Computed values

Crystal & Symmetry & Method & Result \\
\hline
monoclinic CaTi2TeO8 & C2/m & r2SCAN & mean Bader charge on calcium atoms 1.62 e; mean Bader charge on titanium atoms 2.32 e; mean Bader charge on tellurium atoms 3.53 e; mean Bader charge on oxygen atoms -1.22 e \\
triclinic NaYbP2S6 & P-1 & r2SCAN & 400–700 nm absorption cross section per volume of a sphere in water in the small-particle limit 0.44 μm²/μm³; 700–1350 nm absorption cross section per volume of a sphere in water in the small-particle limit 2.0 μm²/μm³ \\